Simulation summary

DFT (LDA) run on SnGeSi6 (space group P-42m) (remark: doubtful: the gap is so narrow that the bands may be crossed or inverted) finished: computed band gap = 0.0 eV
SCAN run on cubic NbC, (001) plane strained biaxially by +1.6% finished: density of states within about 0.2 eV of the Fermi energy = 0.365 states/eV per atom, average v_F = 8.297 10⁵ m/s, strain energy E_s = 11.51 meV/atom, average in-plane normal stress (+ tensile, − compressive) = 11.24 GPa
MACE-MPA-0+D3(BJ) (machine-learned potential) run on GdAlO3 (space group R-3c), under uniaxial strain of +1% in the [1-100] direction finished: strain energy E_s = 0.952 meV/atom, σ_uniaxial (tensile > 0) = 2.950 GPa
PET-MAD-S 1.6 (machine-learned potential) run on BAl3As4 (space group Amm2) finished: enthalpy of formation = -0.3 eV atom⁻¹